Simulation summary

r2SCAN+rVV10 run on Y3Te2Se [C2/m] finished: magnetization M = 0.00 Bohr magnetons per atom
r2SCAN run on MnCo3Ge2 [Pmma] finished: magnetization M = 0.51 Bohr magnetons per atom
r2SCAN+rVV10 run on Cs2BeTe2 [Ibam] finished: magnetization M = 0.00 Bohr magnetons per atom
HSE06 run on NiAsO3 [P1] finished: magnetization M = 0.00 Bohr magnetons per atom
PBEsol run on BaZnBi2 [I4/mmm] finished: magnetization M = 0.00 Bohr magnetons per atom
PBEsol run on AlTa2O6 [P42/mnm] finished: magnetization M = 0.00 Bohr magnetons per atom
r2SCAN run on potassium tetratitanate [C2/m] finished: magnetization M = 0.00 Bohr magnetons per atom
r2SCAN run on Mg7In8CrF40 [P-1] (remark: the magnetic order is undecided) finished: magnetization M = 0.07 Bohr magnetons per atom
r2SCAN run on Mg16Hf7NbO32 [C2/m] (remark: the magnetic order is undecided) finished: magnetization M = 0.02 Bohr magnetons per atom
r2SCAN+rVV10 run on BaPm2F8 [C2/m] (remark: 4f moments left out) finished: magnetization M = 0.00 Bohr magnetons per atom
r2SCAN run on Ca23PtHf4O32 [Cmmm] finished: magnetization M = 0.00 Bohr magnetons per atom
r2SCAN run on PbSb2O6-type CaSb2O6 [P-31m] finished: magnetization M = 0.00 Bohr magnetons per atom
r2SCAN+rVV10 run on K2MgSe2 [Ibam] finished: magnetization M = 0.00 Bohr magnetons per atom
r2SCAN run on Fe3Pd8 [C2/m] finished: magnetization M = 1.11 Bohr magnetons per atom
r2SCAN run on ZrGa4C4 [P-3m1] finished: magnetization M = 0.00 Bohr magnetons per atom
r2SCANh run on CoAs2O6 [P-31m] finished: magnetization M = 0.00 Bohr magnetons per atom
r2SCAN run on MnPt8Ga7Sn8 [F-43m] finished: magnetization M = 0.00 Bohr magnetons per atom
r2SCAN run on V12PtGe3 [Pmmm] (remark: the magnetic order is undecided) finished: magnetization M = 0.00 Bohr magnetons per atom
r2SCAN run on In2TeS4 [Pmma] finished: magnetization M = 0.00 Bohr magnetons per atom
r2SCAN run on Mg3Zn12SnS16 [I-43m] finished: magnetization M = 0.00 Bohr magnetons per atom
r2SCAN run on TmRuP [Pnma] (remark: 4f moments left out) finished: magnetization M = 0.00 Bohr magnetons per atom
r2SCAN run on ordered In0.25Ga0.75As [I-42m] finished: magnetization M = 0.00 Bohr magnetons per atom
r2SCAN run on tetragonal diiron boride finished: magnetization M = 1.55 Bohr magnetons per atom; vs measured: saturation moment per atom = 1.27 μB (extrapolated to 0 K)
r2SCAN run on Bi3Ga5O12 [Ia-3d] finished: magnetization M = 0.00 Bohr magnetons per atom